{"compound": "GeSb₂S₄", "system": "2D form", "method": "DFT-PBE", "remark": "doubtful", "electron affinity [eV]": 5.01}
{"compound": "PtZrTiS6", "system": "sheet", "method": "DFT-r2SCAN", "electron affinity [eV]": 5.27}
{"compound": "InGaS2", "system": "sheet, -1% biaxial strain in its plane", "method": "DFT-HSE06", "remark": "doubtful", "electron affinity [eV]": 3.92}
{"compound": "ZrNBr", "system": "2D form, -1% biaxial strain in its plane", "method": "DFT-PBEsol", "electron affinity [eV]": 4.41}